{"formula": "Sc4CBi2", "sg": "I4/mmm, #139", "xc": "HISS+SOC", "density of states within about 0.4 eV of the Fermi energy [states/eV per atom]": 0.628}
{"formula": "AuCu6Ga", "sg": "Amm2, #38", "xc": "DFT (PBEsol)", "density of states within about 0.4 eV of the Fermi energy [states/eV per atom]": 0.286}
{"formula": "CaZrIr4Si4", "sg": "P4/mmm, #123", "xc": "DFT (PBEsol)", "density of states within about 0.4 eV of the Fermi energy [states/eV per atom]": 0.308}
{"formula": "ZrIn6", "sg": "Fm-3m", "case": "neutral In vacancy, 28-atom cell", "xc": "WC", "density of states within about 0.4 eV of the Fermi energy [states/eV per atom]": 0.503}
{"formula": "RuCo4Cu9", "sg": "P-6m2, #187", "xc": "r2SCAN meta-GGA", "density of states within about 0.4 eV of the Fermi energy [states/eV per atom]": 0.586, "spin polarisation in the vicinity of the Fermi level [%]": -33.96, "maximum atom-resolved spin moment [μ_B]": 1.893}
{"formula": "PtPd12In3", "sg": "P4/mmm, #123", "xc": "mBEEF", "density of states within about 0.4 eV of the Fermi energy [states/eV per atom]": 0.872}
{"formula": "Mg7Zn", "sg": "P3m1", "case": "neutral Zn vacancy, 72-atom cell", "xc": "HSE06 hybrid DFT", "density of states within about 0.4 eV of the Fermi energy [states/eV per atom]": 0.305}
{"formula": "Sn2Se3Te", "sg": "Pm, #6", "xc": "rVV10", "remark": "doubtful: it relaxed to a cell whose proportions differ from the given one's by over 8%", "density of states within about 0.4 eV of the Fermi energy [states/eV per atom]": 0.424}
{"formula": "YZr11", "sg": "P6/mmm, #191", "case": "neutral Zr monovacancy (VZr) (next to 2 Y and 10 Zr), 36-atom cell", "xc": "DFT (PBEsol)", "density of states within about 0.4 eV of the Fermi energy [states/eV per atom]": 1.303}
{"formula": "IrCo2Al3", "sg": "P4/mmm, #123", "case": "In on the Ir site (InIr), 1 in 4", "xc": "HSE06 hybrid DFT", "density of states within about 0.4 eV of the Fermi energy [states/eV per atom]": 0.208, "spin polarisation in the vicinity of the Fermi level [%]": 3.57, "maximum atom-resolved spin moment [μ_B]": 1.170}
{"formula": "Ca3Ir4Ge4", "sg": "I-43m, #217", "case": "neutral B interstitial (B(i)), 33-atom cell", "xc": "HSE06 hybrid DFT", "density of states within about 0.4 eV of the Fermi energy [states/eV per atom]": 0.268}
{"formula": "SrAu2Ga2", "sg": "Cmme, #67", "case": "Hg on the Ga site (HgGa) (5-fold site), 1 in 12", "xc": "r2SCAN meta-GGA", "density of states within about 0.4 eV of the Fermi energy [states/eV per atom]": 0.411}
{"formula": "Fe6CoPtNi4", "sg": "Cm", "case": "neutral Fe vacancy (site 6 of 6), 36-atom cell", "xc": "r2SCAN meta-GGA", "density of states within about 0.4 eV of the Fermi energy [states/eV per atom]": 0.709, "spin polarisation in the vicinity of the Fermi level [%]": -61.75, "total magnetic moment per cell [μ_B]": 64.15, "maximum atom-resolved spin moment [μ_B]": 3.135}
{"formula": "Sc3S4", "sg": "I4/mmm, #139", "case": "neutral Sc monovacancy (VSc) (site 2 of 2), 35-atom cell", "xc": "r2SCAN meta-GGA", "density of states within about 0.4 eV of the Fermi energy [states/eV per atom]": 0.176}
{"formula": "TiNbMo2N4", "sg": "P-6m2, #187", "xc": "v2-sregTM", "density of states within about 0.4 eV of the Fermi energy [states/eV per atom]": 0.386}
{"formula": "NbRu2Fe", "sg": "P4/mmm, #123", "case": "neutral Ru monovacancy (VRu), 32-atom cell", "xc": "DFT (PBEsol)", "density of states within about 0.4 eV of the Fermi energy [states/eV per atom]": 0.855, "spin polarisation in the vicinity of the Fermi level [%]": -29.67, "total magnetic moment per cell [μ_B]": 31.69, "maximum atom-resolved spin moment [μ_B]": 3.115}
{"formula": "iron monoboride", "sg": "Cmcm, #63", "case": "Zr on the Fe site (ZrFe), 1 in 12", "xc": "rev-vdW-DF2", "density of states within about 0.4 eV of the Fermi energy [states/eV per atom]": 0.749, "spin polarisation in the vicinity of the Fermi level [%]": -39.73, "total magnetic moment per cell [μ_B]": 10.26, "maximum atom-resolved spin moment [μ_B]": 1.205}
{"formula": "Ca2Ag3AlSn4", "sg": "P-4m2, #115", "case": "neutral Ag monovacancy (VAg) (5-fold site), 30-atom cell", "xc": "HSE06 hybrid DFT", "density of states within about 0.4 eV of the Fermi energy [states/eV per atom]": 0.226}
{"formula": "TiVMo2N4", "sg": "P-6m2", "xc": "DFT (PBEsol)", "density of states within about 0.4 eV of the Fermi energy [states/eV per atom]": 0.394}
{"formula": "HfTiN2", "sg": "P-3m1", "case": "Ta substituting for Hf (site 2 of 2), 16.7% Ta", "xc": "DFT (PBEsol)", "density of states within about 0.4 eV of the Fermi energy [states/eV per atom]": 0.363}
{"formula": "Cu6BiO8", "sg": "Fm-3m, #225", "case": "neutral Cu monovacancy (VCu), 30-atom cell", "xc": "DFT (PBEsol)", "density of states within about 0.4 eV of the Fermi energy [states/eV per atom]": 0.522}
{"formula": "C11b Cr2Al", "case": "Ni on the Al site (NiAl), 11.1% Ni", "xc": "r²SCAN+rVV10", "density of states within about 0.4 eV of the Fermi energy [states/eV per atom]": 0.771}
{"formula": "Si6GeSn5", "sg": "Cm", "xc": "DFT (PBEsol)", "density of states within about 0.4 eV of the Fermi energy [states/eV per atom]": 0.129}
{"formula": "TaWRu6", "sg": "P4/mmm", "xc": "OFR2", "density of states within about 0.4 eV of the Fermi energy [states/eV per atom]": 1.026}